Compound & Symmetry & System & Method & Result \\
\hline
Mg2SiO4 & I-42d & (110) surface & r2SCAN & surface energy 1.23 J/m2 \\
cubic K2MnAgH6 & Fm-3m, #225 & - & r2SCAN & maximum local magnetic moment 3.19 μB; saturation magnetic polarisation Js 0.38 T; unsigned degree of spin polarisation at EF 100 %; energy of the lowest non-ferromagnetic order relative to the ferromagnetic state 47 meV per magnetic atom \\